First-principles data

Compound & Symmetry & System & Theory & Remark & Mn–Ge interatomic distance (3 closest Ge neighbours) [Å] & 4th shortest Mn–Ge interatomic distance [Å] \\
\hline
diamond-cubic Ge & Fd-3m & Mn on Ge's site, neutral, 3 unpaired electrons & PBEsol & from a small supercell, whose images affect the defect strongly & 2.40 & 2.42 \\